Within DFT (PBEsol), MoTi2Zr2C4 in Cm, no. 8 is found to have a volume of 12.2 Å³ per atom.